First-principles data

- 2H-CuInO2 in P63/mmc, Pb substituting for In, 1 in 8: optB86b-vdW+U (remark: doubtful) M_tot per cell 0.083 μ_B, maximum local spin moment 0.015 μ_B
- stolzite (PbWO₄), Cl substitutional on O, substitution level 1/16: revPBE M_tot per cell 1 μ_B, maximum local spin moment 0.713 μ_B